| crystal | system | functional | remark | binding energy (positive if bound) relative to interstitial F 8.0 Å into the In0.5Ga0.5As (Fermi level at the VBM of In0.5Ga0.5As) [eV] | binding energy (positive if bound) relative to interstitial F 8.0 Å into the In0.5Ga0.5As (Fermi level at mid-gap of In0.5Ga0.5As) [eV] | binding energy (positive if bound) relative to interstitial F 8.0 Å into the In0.5Ga0.5As (Fermi level at the CBM of In0.5Ga0.5As) [eV] |
|---|---|---|---|---|---|---|
| an As dangling bond (backed by two Ga and one In) with added F near the interface of Al2O3 on In0.5Ga0.5As(110) | 0.6 Å into the In0.5Ga0.5As from interface 1, the upper (110) face of In0.5Ga0.5As against Al2O3 | hybrid DFT (HSE06) | one site in one model; the defect moves or rebonds away from this site; the site was built around H, so may be tight; a lower structure may be missing; the passivant doesn't stay bonded at the defect; not checked against measurements | 1.96 | 1.87 | 1.87 |